According to r2SCAN+rVV10//rev-vdW-DF2, HI* dissociation into H* and I* on CO-covered Ir(111) (CO coverage 7.8 nm⁻²) (1.03 nm² cell) (remark: the same calculation in rev-vdW-DF2 missed its lab check on clean surfaces' barriers; the layer rearranges into a higher form than its reference, and a lower one may exist; the saddle is mainly another motion than the bond's breaking) has a reverse reaction barrier with respect to separately adsorbed products of 1.88 eV. According to r2SCAN+rVV10//rev-vdW-DF2, Al(CH₃)₃(ads) → Al(CH₃)₂(ads) + CH₃(ads) on the Al-terminated (110) surface of Al₃Ti at a CH₃CH(CH₃)O precoverage of 3.6 nm⁻² (1.4 nm² cell) (remark: the same calculation in rev-vdW-DF2 missed its lab check on clean surfaces' barriers; the layer rearranges into a higher form than its reference, and a lower one may exist; an adsorbed state may be short-lived; the saddle has no imaginary mode on a rigid slab) has a reverse reaction barrier with respect to separately adsorbed products of 1.09 eV. According to rev-vdW-DF2, MoCl* → Mo* + Cl* on Si-terminated Mo₃Si(110) with 5.9 O/nm² precoverage (1.35 nm² cell) (remark: this method missed its lab check on clean surfaces' barriers; the layer rearranges into a higher form than its reference, and a lower one may exist; the barrier may be too high, as the path starts above the reactants' lowest state) has a reverse reaction barrier with respect to separately adsorbed products of 0.40 eV. At the r2SCAN+rVV10//rev-vdW-DF2 level, the reaction CH3C(C)O* → CH3CC* + O* on Si-terminated MnP-type RhSi(011) (axes b < a < c) precovered with 15.2 Si per nm² (1.58 nm² cell) (remark: the same calculation in rev-vdW-DF2 missed its lab check on clean surfaces' barriers; the barrier may be too high, as the path starts above the reactants' lowest state; the surface itself rearranges) shows a reverse reaction barrier with respect to separately adsorbed products of 1.92 eV. According to rev-vdW-DF2, SiH₃Cl(ad) → SiH₂Cl(ad) + H(ad) on NiSi(111) (Ni/Si-terminated) with dmap precoverage 1.9 nm⁻² (1.54 nm² cell, dmap: 1-dimethylamino-2-propoxide) (remark: this method missed its lab check on clean surfaces' barriers; the layer rearranges into a lower form than its reference; the layer has a lower arrangement that the search missed) has a reverse reaction barrier with respect to separately adsorbed products of 1.05 eV. According to rev-vdW-DF2, the reaction SiH3Cl* → SiH2Cl* + H* on Si-terminated C54-TiSi2(111) precovered with 5.9 I per nm² (1.36 nm² cell) (remark: this method missed its lab check on clean surfaces' barriers; the surface itself rearranges; the layer has a lower arrangement that the search missed; the saddle has no imaginary mode on a rigid slab; the layer rearranges into a higher form than its reference, and a lower one may exist) has a reverse reaction barrier with respect to separately adsorbed products of 0.53 eV. At the RPBE//rev-vdW-DF2 level, SiH₃CH₃* → SiH₂CH₃* + H* on the Si-terminated CoSi₂(111) surface with 0.7 iPr-DAD/nm² preadsorbed (1.49 nm² cell, iPr-dad: 1,4-diisopropyl-1,4-diazabutadiene) (remark: DFT didn't follow the whole path; an earlier saddle may be higher) shows a reverse reaction barrier with respect to separately adsorbed products of 0.94 eV. At the rev-vdW-DF2 level, the reaction Si₂H₆* → SiH₃SiH₂* + H* on Si-terminated tetragonal MoSi₂(112) precovered with 1.8 C₆H₆ per nm² (1.65 nm² cell) (remark: this method missed its lab check on clean surfaces' barriers; an adsorbed state may be short-lived; DFT didn't follow the whole path) shows a reverse reaction barrier with respect to separately adsorbed products of 1.09 eV. At the optB88-vdW//rev-vdW-DF2 level, the reaction SiH3Cl* → SiH3* + Cl* on Ru/Si-terminated CsCl-type RuSi(110) precovered with 6.2 CO per nm² (0.97 nm² cell) (remark: the same calculation in rev-vdW-DF2 missed its lab check on clean surfaces' barriers; the surface itself rearranges) shows a reverse reaction barrier with respect to separately adsorbed products of 0.91 eV. According to RPBE//rev-vdW-DF2, the reaction HCOOH* → HCOO* + H* on Mo(321) precovered with 5.4 I per nm² (1.11 nm² cell) (remark: the layer rearranges into a higher form than its reference, and a lower one may exist) has a reverse reaction barrier with respect to separately adsorbed products of 1.41 eV. According to r2SCAN+rVV10//rev-vdW-DF2, SiH₃Cl* dissociation to SiH₂Cl* and H* on the Co/Si-terminated CoSi(100) surface at a preadsorbed Cl coverage of 8.5 nm⁻² (1.17 nm² cell) (remark: the same calculation in rev-vdW-DF2 missed its lab check on clean surfaces' barriers; the surface itself rearranges; the layer rearranges into a higher form than its reference, and a lower one may exist; the slab's lower magnetic state isn't used) has a reverse reaction barrier with respect to separately adsorbed products of 0.54 eV. At the optB88-vdW//rev-vdW-DF2 level, SiH₂Cl₂* → SiH₂Cl* + Cl* on Si-terminated PtSi(011) (b < a < c) with 15.8 Si nm⁻² preadsorbed (1.58 nm² cell) (remark: the same calculation in rev-vdW-DF2 missed its lab check on clean surfaces' barriers; the surface itself rearranges; the layer rearranges into a lower form than its reference; the search may have missed a lower arrangement of the layer) shows a reverse reaction barrier with respect to separately adsorbed products of 1.99 eV. At the optB88-vdW//rev-vdW-DF2 level, the reaction H2* → 2 H* on Al-terminated RuAl(100) precovered with 3.7 N(CH3)2 per nm² (1.07 nm² cell) (remark: the same calculation in rev-vdW-DF2 missed its lab check on clean surfaces' barriers; the layer has a lower arrangement that the search missed; counts from the reactant's rearranged layer) shows a reverse reaction barrier with respect to separately adsorbed products of 1.26 eV, a saddle-point energy with respect to the gaseous reactant of 0.90 eV and a transition-state energy relative to that on the clean surface, both referenced to the gas phase of 0.05 eV. At the optB88-vdW//rev-vdW-DF2 level, the reaction SiH3Cl* → SiH3* + Cl* on Si-terminated NiSi2(111) precovered with 1.7 PF3 per nm² (1.15 nm² cell) (remark: the same calculation in rev-vdW-DF2 missed its lab check on clean surfaces' barriers; an adsorbed state may be short-lived; only an estimate, as no saddle converged) shows a reverse reaction barrier with respect to separately adsorbed products of 1.54 eV. According to r2SCAN+rVV10//rev-vdW-DF2, the reaction SiI* + H* → HI* + Si* on Si-terminated TaSi2(10-12) precovered with 7.9 Si per nm² (1.53 nm² cell) (remark: the same calculation in rev-vdW-DF2 missed its lab check on clean surfaces' barriers) has a reverse reaction barrier with respect to separately adsorbed products of 0.09 eV. At the r2SCAN+rVV10//rev-vdW-DF2 level, Al(CH₃)₂Cl* dissociation to Al(CH₃)₂* and Cl* on the Al/Ni-terminated NiAl(110) surface at a preadsorbed CH₃ coverage of 7.5 nm⁻² (0.94 nm² cell) (remark: the same calculation in rev-vdW-DF2 missed its lab check on clean surfaces' barriers; the layer rearranges into a higher form than its reference, and a lower one may exist; an adsorbed state may be short-lived; the layer has a lower arrangement that the search missed; the barrier may be far too high, as the path may not begin at the reactant's lowest pose) shows a reverse reaction barrier with respect to separately adsorbed products of 0.83 eV. At the optB88-vdW//rev-vdW-DF2 level, the splitting of surface-bound HCHO into surface-bound HCO and one H adatom on Ru(0001) with C6H5C2H5 preadsorbed at an areal density of 1.3 nm⁻² (1.59 nm² cell, PhEt: ethylbenzene) (remark: the same calculation in rev-vdW-DF2 missed its lab check on clean surfaces' barriers; an adsorbed state may be short-lived) shows a reverse reaction barrier with respect to separately adsorbed products of 0.58 eV. According to r2SCAN+rVV10//rev-vdW-DF2, the reaction SiHI3* → SiHI2* + I* on Ni-terminated δ-Ni2Si(100) (axes b < a < c) precovered with 2.9 PF3 per nm² (1.05 nm² cell) (remark: the same calculation in rev-vdW-DF2 missed its lab check on clean surfaces' barriers; the layer rearranges into a higher form than its reference, and a lower one may exist) has a reverse reaction barrier with respect to separately adsorbed products of 1.33 eV and a saddle-point energy with respect to the gaseous reactant of -2.23 eV. According to RPBE//rev-vdW-DF2, the reaction SiH3Cl* → SiH2Cl* + H* on Si-terminated IrSi(011) (axes b < a < c) precovered with 2.5 CH2CHCH2 per nm² (1.57 nm² cell) (remark: the layer rearranges into a higher form than its reference, and a lower one may exist; DFT didn't follow the whole path) has a reverse reaction barrier with respect to separately adsorbed products of 2.36 eV, a saddle-point energy with respect to the gaseous reactant of 1.19 eV and a transition-state energy relative to that on the clean surface, both referenced to the gas phase of 0.90 eV.